| formula | space group | system | method | remark | result |
|---|---|---|---|---|---|
| a-SiOCN containing 11 at.% H (Si40O40N18C10H14 cell) | - | reaction Si-N + CH3OH → Si-OCH3 + H-N of one molecule with one Si-N bond, at one 1.75 Å bond picked for a low product, with the attacked Si bonded to 2 O and 2 N, and the leaving N to 3 Si at angles of 125° and 126° to the bond, at the transition state | r2SCAN+rVV10 | the glass is a bond-switching model | imag. freq. (rest of host fixed) 886 cm^-1; Si–N distance for the scissile bond (attacked to departing atom) 1.90 Å; d(Si–O) between the attacked atom and the O from the molecule 1.95 Å; r(O_mol···H_transferred) 1.29 Å; d(N_leaving–H_transferred) 1.22 Å |
| SiO2 on Si0.5Ge0.5(001) strained to the silicon lattice | - | Si dangling bond (backed by two Si and one Ge, a model of the Pb1 centre) with added F near the interface, z = 1.0 Å into Si0.5Ge0.5, with z = 0 at interface 1 | HSE06 | one site in one model | net spin moment of the cell at charge 0 0.00 μB; shortest bond distance from the F atom, to a neighbouring Si, charge state 0 1.611 Å; Q(F) from IAO analysis, charge state 0 -0.54 e |
| bare GaN(10-10) surface | - | gain peak (mostly the antisymmetric C-H stretch of CH3 bonded to Si) in the infrared difference spectrum (after less before, reacting groups only, field normal to the surface, 20 cm-1 line width) of the step SiMe3(NMe2) → SiMe3* + NMe2*, A_cell = 1.0 nm² | r2SCAN+rVV10 | the product may have lower forms | harmonic vibrational wavenumber ν̃ 3094 cm^-1 |
| MoO2I2* + B* → MoO2I* + BI* over Mo(321) at an B precoverage of 16.2 per nm² | - | lateral cell area: 1.11 nm² | rev-vdW-DF2 | this method missed its lab check on clean surfaces' barriers; it may split as it lands; the search may have missed a lower arrangement of the layer | E_act vs. separately adsorbed reactants 0.73 eV |
| cubic Mo3Si | Pm-3n | chromium diffusion via vacancies, on the Mo sublattice, in a pair with one Mo vacancy | r2SCAN | not checked against measurements | solute–vacancy binding energy (positive = attractive) 0.02 eV |
| antipolar o-HfO2 (Pbca) with 9.38% of cation sites occupied by Ga and 9.38% by P | - | fully relaxed Hf26Ga3P3O64 supercell, one special quasi-random structure | r2SCAN+rVV10 | - | cell volume per cation 32.76 Å3 |
| reactant complex of the gas-phase abstraction MoHCp(CO)3 + CH3 → MoCp(CO)3 + CH4 | - | doublet state | PW6B95-D3(BJ)//ωB97X-D3(BJ) | not checked against measurements | enthalpy minus the summed enthalpies of the isolated reactants, all at 298 K -4.7 kJ/mol |
| aqueous Si-Si bond cleavage of Si(OH)F-Si by water with NH3 assisting, ten-atom silicon cage capped with H, edge site, as on the (100) face (cluster model) | - | 3 extra explicit H2O, [etchant] = 1 M, associative pathway | PBE0-D3(BJ)/SMD//B3LYP-D4 | this method missed its lab check; the change with temperature is unreliable | log10 k (Eyring, per bond, k in s⁻¹, 80 °C, 1 M etchant) 4.8 |